Rb2VO3 (rubidium vanadium oxide) (space group Cmcm) by r2SCAN+U -> effective mass of electrons 1.90 m_e
BiCd2O2(AsO4) (space group Cmc21) by DFT (r2SCAN) -> effective mass of electrons 1.00 m_e
ZnGa2Br8 (zinc gallium bromide) (space group C2/m) by r2SCAN+rVV10 -> effective mass of electrons 0.64 m_e
FeNiGdBaO5 (space group P4mm) by r2SCAN+U -> effective mass of electrons 1.00 m_e
RuOsTe4 (space group P2/m) by DFT (r2SCAN) -> effective mass of electrons 0.77 m_e
LaCu3Te3 (space group R-3) by r2SCAN+rVV10 -> effective mass of electrons 0.60 m_e
Mg2Pt3O8 (space group R-3m) by DFT (r2SCAN) -> effective mass of electrons 0.94 m_e
Cm5Ru2O12 (space group C2/m) by DFT (r2SCAN) -> effective mass of electrons 4.80 m_e
KFeNbSe3 (space group P21/m) by DFT (r2SCAN) -> effective mass of electrons 0.95 m_e
KCsSiOSe2 (space group P-1) by r2SCAN+rVV10 -> effective mass of electrons 0.37 m_e
C48H20Cl4 (space group P-1) by r2SCAN+rVV10 -> effective mass of electrons 13.00 m_e
TaBa3N3Cl2 (space group P63cm) by DFT (r2SCAN) -> effective mass of electrons 1.30 m_e
C19H12N2O2 (space group C2221) by r2SCAN+rVV10 -> effective mass of electrons 5.40 m_e
TlIn2UCl8 (thallium indium uranium chloride) (space group P2/m) by r2SCAN+rVV10 -> effective mass of electrons 6.00 m_e
AgCN (space group R3m) by r2SCAN+rVV10 -> effective mass of electrons 0.64 m_e
Tl2SnP2O8 (space group P-3) by DFT (r2SCAN) -> effective mass of electrons 1.10 m_e
N2H5BF4 (space group C2/c) by r2SCAN+rVV10 -> effective mass of electrons 1.00 m_e
Ba3GeSe4 (space group Pm) by r2SCAN+rVV10 -> effective mass of electrons 0.64 m_e
LiBa2PtO6 (space group Fm-3m) by DFT (r2SCAN) -> effective mass of electrons 0.96 m_e
CuYCaSe2S (space group Cmcm) by DFT (r2SCAN) -> effective mass of electrons 0.66 m_e
Ca2GeB2O7 (space group P-421m) by DFT (r2SCAN) -> effective mass of electrons 0.60 m_e
BaAu2SnSe4 (barium gold tin selenide) (space group C2221) by r2SCAN+rVV10 -> effective mass of electrons 0.49 m_e
GaTaBr6 (gallium tantalum bromide) (space group C2/m) by r2SCAN+rVV10 -> effective mass of electrons 0.72 m_e
Na3SiTe3 (space group P21/c) by r2SCAN+rVV10 -> effective mass of electrons 0.70 m_e